First-principles data

orthorhombic Ba1 Ca1 Cd1 Sb2 (Cmc21) was studied in hybrid DFT (HSE06), where its length of lattice vector a equals 4.758 angstrom, its unit-cell parameter b equals 18.80 angstrom, its unit cell dimension c equals 7.476 angstrom, its density equals 5.296 g cm⁻³, its average nearest-neighbor distance equals 3.075 angstrom and its shortest Ca–neighbor distance in the first coordination shell equals 3.178 angstrom.